First-principles data

LaPd5 (P6/mmm, no. 191) / r2SCAN meta-GGA / net moment 0.00 μB per atom